formula; space group; functional; remark; result
Ge4Se4SnTe; #160; r2SCAN; without LO-TO splitting; maximum zone-center phonon frequency (no LO-TO splitting) 204 cm^-1
O3Sc2; #114; r2SCAN; -; ω_max(Γ) of the simulation cell 732.6 cm^-1
F6SrZr; #149; PET-MAD-S 1.6 (machine-learned potential); -; lowest Γ-point phonon frequency excluding acoustic modes (imaginary reported as negative) 65.13 cm^-1
C5Mo2Si2Ta; #156; HSE06; -; "Hill shear modulus 85.99 GPa; E_Hill 229.8 GPa; single-crystal elastic constant C11 370.7 GPa; single-crystal elastic constant C12 139.1 GPa; single-crystal elastic constant C13 159.9 GPa; single-crystal elastic constant C33 465.2 GPa"
AuBrRb2; #166; SG4; -; average volume per atom 42 Å3/atom
ordered MoS0.5Se1.5; #2; r2SCAN+rVV10; -; formation energy per atom -0.7 eV atom⁻¹
SiGeO4; I41/a; r2SCAN+D3(BJ); -; formation energy per atom -2.2 eV atom⁻¹
BaCuZn2; #166; PBEsol; -; "single-crystal elastic constant C13 19.62 GPa; single-crystal elastic constant C33 75.39 GPa; single-crystal elastic constant C44 5.81 GPa; directionally averaged bare plasma frequency 5.172 eV; in-plane Drude plasma frequency 5.803 eV; Drude ħω_p (c-axis component) 3.589 eV"